Task: estimate the r²SCAN+D3(BJ) result for Hg4TeSO8 (P2, no. 3).
Answer: lattice parameter a 6.420 angstrom, lattice parameter b 4.565 angstrom, lattice constant c 8.525 angstrom, theoretical density 7.247 g/cc, average nearest-neighbor distance ⟨dNN⟩ 1.817 angstrom and ∠(a, c) of the conventional cell 91.64 °

Q: What does HSE06 give for the Ta3Nb2W5(110) surface (P2/m, no. 10) (9.5 Å film) (remark: doubtful: it includes the strain energy of another functional's geometry)?
A: The γ_surf is 3.44 J/m^2.

Q: What does TM give for SrAl2TiO6 (C2/c, no. 15) (remark: doubtful: it includes the strain energy of another functional's geometry)?
A: The formation enthalpy is -3.06 eV/atom.

Task: estimate the PBEsol result for the Fe_{Cd} defect in chalcopyrite CdSnAs2 (I-42d, no. 122) (1 in 8).
Answer: ΔE_sub 1.26 eV

Task: estimate the HSE06 result for a neutral In vacancy (site 1 of 4) in In4GaAs3Sb2 (Cm) (30-atom cell, from the pure elements) (remark: doubtful: it includes the strain energy of another functional's geometry).
Answer: formation energy 3.20 eV

Q: What does BEEF-vdW give for the inverse trirutile Cr2WO6(100) surface (P42/mnm, no. 136) (9.1 Å film) (remark: not the ground state)?
A: The electron affinity is 5.78 eV.

Task: estimate the r²SCAN+rVV10 result for MnPt9Sn2 (P4/mmm, no. 123).
Answer: DOS within ~0.4 eV of EF 0.571 states/eV per atom, spin polarization near EF 12.14 % and highest spin magnetic moment among all atomic sites 4.239 μB

Q: What does PBEsol give for SnSiO4 (Pc) (remark: doubtful)?
A: The hole effective mass (harmonic mean over directions) is 2.917 m₀.

Task: estimate the OFR2 result for Pt7Ag2 (P-31m, no. 162).
Answer: DOS within ~0.4 eV of EF 1.089 states/eV per atom

Q: What does rev-vdW-DF2 give for the VWTaC3(11-20) surface (P3m1, no. 156) (9.2 Å film)?
A: The DOS within ~0.2 eV of EF is 0.432 states/eV per atom.

Task: estimate the r2SCAN result for a (001) film of RhPt3In (about 8 Å thick ({110} on the underlying tetragonal axes), with Ga for the outermost In).
Answer: E_vac − EF 5.21 eV

Q: What does LDA give for the InAl2As3(010) surface (Cc, no. 9) (6.2 Å film) (remark: doubtful: it includes the strain energy of another functional's geometry)?
A: The γ_surf is 0.83 J/m^2.

Q: What does r2SCAN give for the Cu_{Pt} defect in HfRuPtSi2 (I-4m2, no. 119) (1 in 5)?
A: The ΔE_sub is 1.52 eV.

Task: estimate the r2SCAN result for the v_{Co}^{0} defect in Mn2CoGe (P4/mmm, no. 123) (32-atom cell, from the pure elements) (remark: doubtful: it includes the strain energy of another functional's geometry).
Answer: formation energy 0.96 eV

Task: estimate the SevenNet-0 (machine-learned potential) result for Ba4LiAg3Cu4As8 (I-42m, no. 121).
Answer: transverse acoustic velocity vT in polycrystalline form 1.734 km/s and elastic-constant Debye temperature TD 208.2 K

Task: estimate the PBEsol result for the Mo_{Ru}^{0} defect (next to 3 Mo, 8 Ru and 1 W) in WMoRu6 (P-3m1, no. 164) (48-atom cell, from the pure elements).
Answer: formation energy 0.54 eV